Crystal  Space group  Case  Functional  Remark  Result
CsNaHfF6  Pnma  -  r2SCAN+rVV10  -  crystallographic density Dx 4.80 g/cm3; energy above the convex hull of competing phases 20 meV atom⁻¹; atomization energy per atom 5.25 eV/atom
KZn2InTe4 (potassium zinc indium telluride)  Ama2  -  r2SCAN meta-GGA  -  magnetic moment 0.00 μ_B/atom
RaGaReN4  I-4  -  DFT (PBEsol)  -  crystallographic density Dx 6.91 g/cm3
CaGaF5 (calcium gallium fluoride)  C2/c  -  r2SCAN meta-GGA  -  calculated E_gap 6.97 eV
RbTaOCl4  P2/c  -  r2SCAN, of the electrons alone, at long wavelengths  -  birefringence magnitude 0.058; refractive index (RI) 1.837
KSrBi intermetallic  P4/nmm  -  r2SCAN+rVV10  -  volume 45.0 A^3/atom
antifluorite Na2S  Fm-3m  -  r2SCAN, of the electrons alone, at long wavelengths  -  birefringence magnitude 0.000; refractive index (RI) 1.790
C1 Nb2 P1  P6_3/mmc  -  phonons alone in r2SCAN, at 300 K  -  r2SCAN electron mean free path at room temperature 7.3 nm
P1 Si1 Tl1  P-3m1  -  optB86b-vdW  -  volume 23.4 A^3/atom
Ca3SnH2 (calcium tin hydride)  Cmcm  -  r2SCAN with independent particles and G0W0's gap, where absorption reaches 1 per μm  -  E(α = 1 μm⁻¹) 1.55 eV
Mg2TiO4  R3m  temperature: 300  Boltzmann equation in PET-MAD, on a structure that the potential relaxed and DFT didn't  -  relative coherence contribution to the lattice thermal conductivity at room temperature (BTE, machine-learned potential) 3 %; relative contribution of four-phonon processes to the scattering of heat-carrying modes at room temperature, from the Boltzmann transport equation with a machine-learned potential 3 %; MLIP-BTE mean free path Λ50 at 50% thermal conductivity accumulation at room temperature 62.2 nm
Cu4 La1 O1 P1  P-3m1  -  r2SCAN+rVV10  -  spin polarization P of the electric current (P < 0 for minority spin) 0.0 %; square root of the Fermi-surface average of v_F² 4.24 10⁵ m/s; lowest Drude plasma frequency in any crystal direction 0.77 eV; ρ0λ 23.6 10⁻¹⁶ Ω m²; minimum ρλ over the transport axes 16.4 10⁻¹⁶ Ω m²; highest ρλ among the transport axes 190.0 10⁻¹⁶ Ω m²
Li2CoRhS4  P2/m  temperature: 300, bands: hse06, carriers: holes, doping: 19  strained cells' stresses (r2SCAN)  -  longitudinal modulus used as AMSET input 142 GPa
La4Pt3 intermetallic  I-43d  -  r2SCAN meta-GGA  -  crystallographic density Dx 9.88 g/cm3; energy above the convex hull of competing phases 11 meV atom⁻¹; atomization energy per atom 5.79 eV/atom; total density of states (TDOS) at EF 1.14 per eV per atom
Mn2ZnAs2 (manganese zinc arsenide)  Cm  -  r2SCAN meta-GGA  or more  hole effective mass in the heaviest direction 50 mₑ
rhombohedral antimony(III) telluride  R-3m  -  HSE06 hybrid DFT  -  calculated smallest direct gap 0.43 eV